Simulation summary

fluorite-type CoSi2 in Fm-3m, spin-orbit: if heavy by linear response in r²SCAN → λ 0.39
hexagonal Hf$_3$ZrN$_4$ in P$\bar{6}$m2 by linear response in r²SCAN → λ 0.143
Nb3Se2 in I4/mmm by linear response in r²SCAN → λ 0.40
Sm3Ir3Zn in Cmcm by linear response in r²SCAN → λ 0.70
trigonal Pb$_2$La$_4$I$_3$ in P$\bar{3}$m1 by linear response in r²SCAN → λ 0.27
tetragonal Cu$_8$Ga in I4/mmm by linear response in r²SCAN → λ 0.20
tetragonal TiGa$_2$ in I4$_1$/amd by linear response in r²SCAN → λ 0.22
Ti$_2$GaN MAX phase by linear response in r²SCAN → λ 0.30
tetragonal Ag$_3$Cd in I4/mmm by linear response in r²SCAN → λ 0.21
cubic AlTi$_3$N$_4$ in Pm$\bar{3}$m by linear response in r²SCAN → λ 0.73
orthorhombic ZrTi$_3$N$_4$ in Cmmm by linear response in r²SCAN → λ 0.82
rhombohedral Sc$_2$MgO in R$\bar{3}$m by linear response in r²SCAN → λ 0.42